Compound, System, Functional, Remark, Result
Pca2_1 Hf0.5Zr0.5O2 (011) slab in vacuum (6 cation layers), "3 H2O adsorbed per side and 1 H⁺ moved to the negative side from the positive side for every 37 Å², alternately stacked Hf and Zr planes, polar direction parallel to c", one-shot HSE06 on r2SCAN+rVV10 orbitals and geometries, not checked against measurements; some molecules are loosely bound and turn easily; sensitive to the arrangement of H; the k-mesh can miss a band edge, bulk-referenced electron affinity (positive polarization face) 1.40 eV; bulk-based EA of the negatively polarized surface 1.69 eV
Pca2_1 HfO2 (011) slab in vacuum (6 cation layers), "polarization along c, 1 OH⁻ adsorbed on the positive surface and 1 H⁺ on the negative surface per 37 Å² cell", HSE06 on r2SCAN+rVV10 geometries, not checked against measurements; sensitive to the arrangement of H; the k-mesh can miss a band edge, bulk-referenced electron affinity (positive polarization face) 2.10 eV; bulk-based EA of the negatively polarized surface 0.76 eV
a free-standing (-101) film of 8 cation layers cut from monoclinic (P21/c) ZrO2, with 1 × (O replaced by 2 F) on each face per 35 Å² cell, one-shot HSE06 on r2SCAN+rVV10 orbitals and geometries, not checked against measurements; the k-mesh can miss a band edge, bulk-referenced electron affinity (average of the two surfaces) 4.03 eV